First-principles data

F-terminated m-HfO₂(1̄11) (18.3 F nm⁻²), Hf atom (bonded to 4 Cl, and to 2 F of the surface) of intact adsorbed HfCl4, coverage 0.76 per nm² by PBEsol ΔSCF on r2SCAN+rVV10 geometries (remark: not checked against measurements; the surface is metastable, as it has a lower form; partly dissociated, with a bond stretched by over 18%; a bond of the surface opens; less sure for a transition metal in a compound) => ΔEB(Hf 4f7/2) relative to Hf bound to 4 Cl in HfCl₄(g) -0.69 eV